With r²SCAN+rVV10, we obtain for Fr2Pb2O3 (space group I213) a field gradient Vzz (Fr) of 2.34 ×10²¹ V/m², a field gradient's asymmetry (Fr) of 0.00, a field gradient Vzz (Pb) of -29.2 ×10²¹ V/m², a field gradient's asymmetry (Pb) of 0.00, a field gradient Vzz (O) of 10.1 ×10²¹ V/m² and a field gradient's asymmetry (O) of 0.03. With r²SCAN+U, we obtain for monoclinic CrCu$_{3}$F$_{12}$Rb$_{2}$ (space group C2/m, #12) a field gradient Vzz (Rb) of 0.29 ×10²¹ V/m², a field gradient's asymmetry (Rb) of 0.54, a quadrupole coupling size (Rb) of 0.948 MHz, a highest NQR line (Rb) of 0.496 MHz, a field gradient Vzz (Cr) of 10.7 ×10²¹ V/m² and a field gradient's asymmetry (Cr) of 0.03. With r²SCAN+rVV10, we obtain for triclinic C$_{12}$H$_{18}$N$_{4}$O$_{6}$U (space group P$\bar{1}$, #2) a field gradient Vzz (U) of 108 ×10²¹ V/m² and a field gradient's asymmetry (U) of 0.07. Calculations on triclinic AtMoSe$_{4}$ (space group P$\bar{1}$, #2) with r²SCAN+rVV10 yield a field gradient Vzz (Mo) of -2.51 ×10²¹ V/m², a field gradient's asymmetry (Mo) of 0.94, a quadrupole coupling size (Mo) of 1.34 MHz, a highest NQR line (Mo) of 0.357 MHz, a field gradient Vzz (At) of 101 ×10²¹ V/m² and a field gradient's asymmetry (At) of 0.47. With r2SCAN, we obtain for tetragonal Al$_{2}$Cu$_{2}$FePdTi$_{2}$ (space group P$\bar{4}$m2, #115) a field gradient Vzz (Pd) of -0.84 ×10²¹ V/m², a field gradient's asymmetry (Pd) of 0.00, a quadrupole coupling size (Pd) of 13.4 MHz, a highest NQR line (Pd) of 4.03 MHz, a field gradient Vzz (Al) of -0.43 ×10²¹ V/m² and a field gradient's asymmetry (Al) of 0.32. Calculations on ZrPt9In2 (space group P4/mmm) with r2SCAN yield a field gradient Vzz (Zr) of -0.59 ×10²¹ V/m², a field gradient's asymmetry (Zr) of 0.00, a quadrupole coupling size (Zr) of 2.53 MHz, a highest NQR line (Zr) of 0.758 MHz, a field gradient Vzz (In) of 0.72 ×10²¹ V/m² and a field gradient's asymmetry (In) of 0.00. Calculations on triclinic C$_{10}$H$_{12}$ClN$_{3}$O (space group P$\bar{1}$, #2) with r²SCAN+rVV10 yield a field gradient Vzz (O) of -13.3 ×10²¹ V/m², a field gradient's asymmetry (O) of 0.58, a quadrupole coupling size (O) of 8.24 MHz, a highest NQR line (O) of 2.34 MHz, a field gradient Vzz (Cl) of -2.25 ×10²¹ V/m² and a field gradient's asymmetry (Cl) of 0.79. Calculations on Au2O(TeO3)2 (space group Pba2) with r²SCAN+rVV10 yield a field gradient Vzz (Te) of -46.1 ×10²¹ V/m² and a field gradient's asymmetry (Te) of 0.14. Calculations on tetragonal In$_{5}$RhY (space group P4/mmm, #123) with r2SCAN yield a field gradient Vzz (Y) of -0.91 ×10²¹ V/m², a field gradient's asymmetry (Y) of 0.00 and a field gradient Vzz (Rh) of -0.01 ×10²¹ V/m². With r²SCAN+rVV10, we obtain for C12H14O4S (space group P21) a field gradient Vzz (S) of -19.0 ×10²¹ V/m², a field gradient's asymmetry (S) of 0.25, a quadrupole coupling size (S) of 31.9 MHz and a highest NQR line (S) of 16.1 MHz. Calculations on MgZr4 (space group I4/m) with r2SCAN yield a field gradient Vzz (Mg) of 0.29 ×10²¹ V/m², a field gradient's asymmetry (Mg) of 0.00, a quadrupole coupling size (Mg) of 1.40 MHz, a highest NQR line (Mg) of 0.419 MHz, a field gradient Vzz (Zr) of -2.34 ×10²¹ V/m² and a field gradient's asymmetry (Zr) of 0.32. Calculations on monoclinic Br$_{2}$Cl$_{2}$In$_{2}$Pb (space group C2/m, #12) with r²SCAN+rVV10 yield a field gradient Vzz (Pb) of 6.94 ×10²¹ V/m², a field gradient's asymmetry (Pb) of 0.67, a field gradient Vzz (In) of -3.47 ×10²¹ V/m², a field gradient's asymmetry (In) of 0.97, a quadrupole coupling size (In) of 64.8 MHz and a highest NQR line (In) of 9.93 MHz.